{"compound": "Ba₄RhI₃", "space_group": "P2/c", "method": "r2SCAN+rVV10", "number of 5p electrons per barium atom in filled states": 6.0, "occupied Ba 5p band centre relative to E_F [eV]": -14.72, "number of 4d electrons per rhodium atom in filled states": 9.0, "occupied Rh 4d band centre relative to E_F [eV]": -2.14, "number of 5p electrons per iodine atom in filled states": 5.7, "occupied I 5p band centre relative to E_F [eV]": -5.37}
{"compound": "KPuVBr6", "space_group": "P-31c", "method": "r2SCAN+U", "number of 3p electrons per potassium atom in filled states": 6.0, "K 3p-band center vs. VBM (occupied states) [eV]": -13.33, "number of 6d electrons per plutonium atom in filled states": 1.8, "number of 5f electrons per plutonium atom in filled states": 5.3, "Pu 5f-band center vs. VBM (occupied states) [eV]": -1.11, "number of 3d electrons per vanadium atom in filled states": 3.6}
{"compound": "Rb2ScUSe4", "space_group": "P2/m", "method": "r2SCAN+rVV10", "number of 4p electrons per selenium atom in filled states": 4.8, "occupied Se 4p band centre relative to E_F [eV]": -3.53}
{"compound": "Cu2FeO2(BO3)", "space_group": "P21/c", "method": "r2SCAN+U", "number of 3d electrons per copper atom in filled states": 9.2, "Cu 3d-band center vs. VBM (occupied states) [eV]": -3.64, "number of 3d electrons per iron atom in filled states": 5.6, "Fe 3d-band center vs. VBM (occupied states) [eV]": -6.20, "number of 2p electrons per boron atom in filled states": 1.0, "B 2p-band center vs. VBM (occupied states) [eV]": -5.52}
{"compound": "CaBiCr2O8", "space_group": "F222", "method": "r2SCAN+U", "number of 2p electrons per oxygen atom in filled states": 4.8, "occupied O 2p band centre relative to E_F [eV]": -4.37}
{"compound": "C₁₀H₁₅NO₂S", "space_group": "P2₁", "method": "r2SCAN+rVV10", "number of 2p electrons per nitrogen atom in filled states": 3.8, "N 2p-band center vs. VBM (occupied states) [eV]": -2.88, "number of 3p electrons per sulfur atom in filled states": 1.7, "S 3p-band center vs. VBM (occupied states) [eV]": -6.27}
{"compound": "PtB", "space_group": "R3̄m", "method": "r2SCAN", "number of 5d electrons per platinum atom in filled states": 8.7, "occupied Pt 5d band centre relative to E_F [eV]": -4.20, "number of 2p electrons per boron atom in filled states": 2.4, "occupied B 2p band centre relative to E_F [eV]": -5.72}
{"compound": "Pt₆Cu₅B", "space_group": "Immm", "method": "r2SCAN", "number of 5d electrons per platinum atom in filled states": 9.1, "occupied Pt 5d band centre relative to E_F [eV]": -3.31, "number of 3d electrons per copper atom in filled states": 9.7, "occupied Cu 3d band centre relative to E_F [eV]": -2.38, "number of 2p electrons per boron atom in filled states": 2.5, "occupied B 2p band centre relative to E_F [eV]": -5.15}